We ran r2SCAN meta-GGA on monoclinic La₁₀Pb₅I₂ (No. 8) and found that its calculated Eg is 0.0 eV.

When rhombohedral Mg₂CdF₆ (No. 148) is calculated with HSE06 hybrid DFT, the calculated Eg is 7.0 eV.

When KLaIrH5 (P4/nmm) is calculated with r2SCAN meta-GGA, the calculated Eg is 0.4 eV.

We ran HSE06 hybrid DFT on tetragonal Tl₃GaTe₄ (No. 121) and found that its calculated Eg is 0.3 eV.